Calculated properties

Task: estimate the SevenNet-0 (machine-learned potential) result for Ca5N2SeS in Cm.
Answer: energy of mixing ΔE_mix (reference states: Ca5N2Se2 and Ca5N2S2, both in space group C2/m) 1.398 meV atom⁻¹